Simulation summary

## lithium manganese antimonide LiMnSb [P4/nmm, #129]
r²SCAN+rVV10 results
largest atomic moment: 4.21 μB
magnetisation: 0.00 T
lead of parallel spins over the best other order: -305.4 meV per magnetic atom

## F3 Lu2 O3 Y1 [P-3m1, #164]
HSE06 results
calculated band gap: 6.7 eV

## intermetallic ScCuSn [R3m, #160]
r2SCAN results
net moment: 0.0 μB/atom

## intermetallic Y2Fe6Co9Al2 [R-3m, #166], transition: Curie
PBE force theorem, Monte Carlo results
Curie temperature by the force theorem: 1025 K

## Ba3 Ge1 O9 Si2 [Cm, #8]
r2SCAN results
calculated least direct gap: 4.78 eV

## lead titanium oxide Pb2TiO6 [P4_2/mnm, #136]
r2SCAN results
energy of formation: -1.7 eV/atom

## thulium palladium germanide TmPdGe2 [Immm, #71]
r2SCAN results
energy of formation: -0.8 eV/atom

## lithium iron oxide Li5Fe3O8 [P1, #1]
r²SCAN+U results
volume: 9 Å³/atom